Computed values

formula; symmetry; system; lab value; method; remark; result
Li2HgGeS2Se2; Fmm2; +2% biaxial strain in the (001) plane, other dimensions held; -; GLLB-SC; -; theoretical min. direct gap 2.158 eV
tetragonal TiCu₂Rb₂S₄; P4₂/mcm; biaxial ε_∥ = +1%, (001) plane; -; r2SCAN; -; "m_h* (harmonic average over directions) 1.969 m₀; energy relative to the unstrained structure 1.038 meV/atom; ⟨σ_∥⟩ (tension positive) 0.810 GPa"
tetragonal NS₂; P4₂nm; pressure: 8 GPa; -; r2SCAN+D3(BJ); -; theoretical VBM–CBM gap 0.89 eV
tetragonal GaIn₄N₅; I-4m2; -; -; PET-OMAD-S+D3(BJ) (machine-learned potential); -; "c44 77.76 GPa; Poisson's ratio ν_H in the Hill approximation 0.331; theoretical Vickers hardness (H_v, empirical model) 8.364 GPa; polycrystalline P-wave velocity 5.623 km/s; polycrystalline shear wave velocity 2.827 km/s; elastic-constant Debye temperature T_D 388.4 K"
CdPbSeTe; P4/nmm; -; -; r2SCAN; -; theoretical VBM–CBM gap 0.32 eV
orthorhombic C₄H₆I₂N₂Zn; Cmcm; -; -; r2SCAN+D3(BJ); -; minimum optical phonon frequency ω_min at the Γ point (imaginary modes negative) -156.4 cm^-1
monoclinic Zn₂Sr₄N₂AsP; Pm; -; -; mBEEF; -; theoretical min. direct gap 1.528 eV
orthorhombic BaBF₅; Pmn2₁; -; -; HSE12; -; theoretical VBM–CBM gap 10.65 eV
hexagonal Pt₃Mn; P6₃/mmc; -; -; PET-OMat-S (machine-learned potential); -; formation energy from the elements -0.32 eV per atom
Rb2AuTlF6; Fm-3m; -; -; M06-SX; -; theoretical VBM–CBM gap 0.76 eV
tetragonal RhNiMnTa; I-4m2; lattice fixed to that of TaMnIrRh; -; PBEsol+DMFT; -; "largest persistent d-electron local moment in the paramagnet 3.195 Bohr magnetons; max. d-shell μ_inst 3.435 Bohr magnetons"
orthorhombic Zn₂Sn₅Se₃Te₄; Imm2; -; -; PBEsol; -; formation energy from the elements -0.28 eV per atom
tetragonal SnS (tin monosulfide); P4/nmm; initial structure: P4/nmm; SnS (Pnma): formation enthalpy -100 kJ/mol (298 K); rev-vdW-DF2; -; formation energy from the elements -0.47 eV per atom
triclinic Cd₄Mg₂Se₅S; P1; -; -; PET-OMat-S (machine-learned potential); -; formation energy from the elements -0.84 eV per atom
In4GaAsSb4; Imm2; +1.6% biaxial strain in the (001) plane, other dimensions held; -; SOGGA; doubtful; energy relative to the unstrained structure 5.043 meV/atom
trigonal Ga₂In₂NSb₃; P3m1; -; -; PBEsol; -; minimum optical phonon frequency ω_min at the Γ point (imaginary modes negative) -130.1 cm^-1
rhombohedral Al₂Cu₄Ni; R-3m; -; -; r2SCAN; -; "unit cell dimension a 2.649 Å; c 42.19 Å; theoretical density 7.130 g/cm³; mean nearest-neighbor separation 2.500 Å; minimum distance from Al to its nearest neighbors 2.470 Å; longest Al–neighbour distance in the first coordination sphere 2.649 Å"
tetragonal NaCsBr₂; P4/nmm; lattice fixed to that of CsAgBr₂; -; HSE12s; -; theoretical VBM–CBM gap 5.31 eV
triclinic Zn₂GeSiAs₄; P1; -; -; PBEsol; -; V/N 22.0 Å^3/atom
orthorhombic InPt₆Pd₂; Imm2; biaxial ε_∥ = +0.75%, (100) plane; -; PBEsol; -; "density of states within about 0.2 eV of the Fermi energy 1.030 states/eV per atom; energy relative to the unstrained structure 1.116 meV/atom; ⟨σ_∥⟩ (tension positive) 1.452 GPa"
hexagonal Au₂Ti; P6/mmm; -; -; r2SCAN; -; B_0 165 GPa
antifluorite Mg2Ge; Fm-3m; -; -; LDA; -; median optical transition energy 2.654 eV
CdTiSO6; P-31c; -; -; PBEsol; -; B_0 144 GPa
tetragonal Sn₂LiLu; P4/nmm; lattice fixed to that of LuZnSn₂; -; optB88-vdW; -; density of states within about 0.2 eV of the Fermi energy 0.523 states/eV per atom
trigonal Zn₃Mg₃S₄Se₂; P3m1; under uniaxial strain of +2% in the [1-100] direction, other dimensions fixed; -; HSE06; -; "mean nearest-neighbor separation 2.417 Å; minimum distance from S to its nearest neighbors 2.356 Å; longest S–neighbour distance in the first coordination sphere 2.470 Å"
tetragonal CH₄N₂Se; P4/nmm; pressure: 1 GPa; -; PBEsol+D3(BJ); -; m_h* (harmonic average over directions) 1.570 m₀
orthorhombic HgZn₂S₂Te; Imm2; -; -; LDA; doubtful: it includes the strain energy of another functional's geometry; formation energy from the elements -0.53 eV per atom
triclinic Pd₂IrGe₄; P-1; uniaxial strain ∥ [001]: +1%; -; LDA; -; theoretical VBM–CBM gap 0.00 eV
monoclinic Sb₈Se₅STe₆; Cm; uniaxial strain ∥ [100]: -1.5%; -; HSE06+D3(BJ); -; theoretical min. direct gap 0.572 eV
orthorhombic GaIr₄Mn₃; Pmmm; biaxial ε_∥ = -0.8%, (001) plane; -; PBEsol; doubtful; V/N 13.1 Å^3/atom
trigonal FeMn₂Ba₃O₉; P3m1; biaxial ε_∥ = -1.5%, (0001) plane; -; r2SCAN; -; "unit cell dimension a 5.480 Å; c 6.866 Å; theoretical density 6.711 g/cm³; mean nearest-neighbor separation 2.056 Å; minimum distance from Fe to its nearest neighbors 1.907 Å; longest Fe–neighbour distance in the first coordination sphere 2.061 Å"
tetragonal PbRaLi₂Se₄; I-42m; -; -; PBEsol; -; "theoretical density 5.689 g/cm³; mean nearest-neighbor separation 2.724 Å; unit cell dimension a 7.180 Å; c 8.641 Å; mean bond length between the Pb site and its 4 nearest neighbours 2.634 Å"